DFT results

* Zn₄PbGeO₈ in C2/m, monoclinic: DFT-r2SCAN photon energy at which the absorption coefficient reaches 10 μm⁻¹ 3.103 eV, optical reflectivity at a wavelength of 589 nm 15.67 %, refractive index at 589 nm 2.299, optical constant k at λ = 589 nm 0.142, refractive index at 193 nm 2.077, optical constant k at λ = 193 nm 0.619
* V3Co in Pm-3n, -3% uniaxial strain along [001]: PET-OMAD-S (machine-learned potential) cell volume per atom 11.9 Å^3/atom